Sc5YN6 (P2/m), neutral antisite Y on the Sc sublattice (site 2 of 3), 24-atom supercell, referenced to the pure elements / rSCAN (remark: doubtful: it includes the strain energy of another functional's geometry) / defect formation energy 0.91 eV